First-principles data

crystal, space group, case, functional, remark, result
V_Ga–2H near the a-Al2O3/a-InGaZnO4 interface, -, distance from interface 1 into the amorphous InGaZnO4: 2.2 Å, HSE06 hybrid DFT, one site in one model; the passivant doesn't stay bonded at the defect, "net spin moment, q = -1 0.00 μB"
tantalum nitride (TaN), #187, Au atom occupying a N lattice site, r2SCAN meta-GGA, -, net Bader charge of gold -1.15 e; local magnetic moment on Au 0.18 μB; relaxation volume 19.4 Å³; shortest gold-tantalum distance 2.43 Å; shortest gold-nitrogen distance 2.97 Å
aqueous cleavage of the Si-B bond of SiH2(OH)-BH3⁻ (a cluster model of boron-doped silicon) by water (helped by NH3), -, "3 more waters included explicitly, 1 mol dm⁻³ etchant, proceeds directly with no adduct", DLPNO-CCSD(T)/CBS//B3LYP-D4 plus ωB97M-V/SMD solvation, this method missed its lab check, "ΔG‡(25 °C, largest rise from reactants or any earlier minimum) 152.3 kJ mol⁻¹; lg(k/s⁻¹) per bond from Eyring theory at 25 °C and c(etchant) = 1 mol/L -13.9"
a bilayer of HfSSe (S-Hf-Se from the bottom) in AbC BaC stacking, -, "sites lettered from the bottom, anions in capitals", rev-vdW-DF2 with spin-orbit coupling, not checked against measurements, energy of the valence band top at the Gamma point measured from the vacuum level above -5.760 eV; VBM weight on layer 1 from the bottom 25 %; VBM weight on layer 2 from the bottom 75 %; conduction band minimum at M relative to the top vacuum level -5.256 eV; proportion of the conduction-band-edge state localised in layer 1 from the bottom 99 %; proportion of the conduction-band-edge state localised in layer 2 from the bottom 1 %